DFT results

## orthorhombic Mn1 Rb2 Te2 in Ibam
r2SCAN meta-GGA results
net magnetization: 0.0 μ_B/atom

## Cs2Ag2ZrS4 in C222
HSEsol results
net magnetization: 0.0 μ_B/atom

## orthorhombic Ba1 Bi1 F1 O2 in Cmcm
r²SCANh results
net magnetization: 0.0 μ_B/atom

## PbFCl-type GdOBr in P4/nmm
GGA-PBE results
net magnetization: 0.0 μ_B/atom